Computed values

intermetallic NiAg8In5 (#38) | PET-OMat-S (machine-learned potential) | ΔEf -0.01 eV per atom
cesium gold iodide (Cs3Au2I) (#15) | DFT-PBEsol | ΔEf -0.64 eV per atom
intermetallic NiPtCu12 (#2) | DFT-r2SCAN | ΔEf -0.03 eV per atom
ordered PbS0.6Se0.4 (#139) | DFT-HSE06 | ΔEf -0.58 eV per atom
Nb2Mo6CN7 (#156) | BLYP | ΔEf -0.49 eV per atom
La3GeS2 (Immm) | PET-OMat-S (machine-learned potential) | ΔEf -1.76 eV per atom
ScZr2In3 (Cmmm) | DFT-HSE06 (remark: doubtful: it includes the strain energy of another functional's geometry) | ΔEf -0.44 eV per atom
tungsten silicide (WSi) (#129) | DFT-HSE06 (remark: doubtful: it includes the strain energy of another functional's geometry) | ΔEf -0.26 eV per atom
ordered MgHf0.5Ti1.5O5 (#8) | DFT-r2SCAN | ΔEf -3.33 eV per atom
hafnium zirconium tungsten nitride (HfZr2W3N6) (#143) | DFT-PBEsol | ΔEf -1.20 eV per atom
K2HfH6 (P-62m) | WC (remark: doubtful: it includes the strain energy of another functional's geometry) | ΔEf -0.38 eV per atom
HfTaV2Ge2 (Cmcm) | DFT-PBEsol | ΔEf -0.55 eV per atom